Task: estimate the LDA+U result for H$_{2}$NiO$_{2}$ (P$\bar{3}$m1) (+0.75% (0001) biaxial strain).
Answer: magnetic moment 0.40 μB per atom

Task: estimate the DFT (PBE) result for C$_{8}$Fe$_{6}$Nb$_{7}$ (P6/m).
Answer: magnetic moment 0.26 μB per atom

Task: estimate the DFT (PBE) result for BaFe2PbO6 (P4/mmm) (-0.8% biaxial strain in the (001) plane).
Answer: magnetic moment 0.72 μB per atom

Task: estimate the WC result for Fe2CoNi (P4/mmm).
Answer: magnetic moment 1.69 μB per atom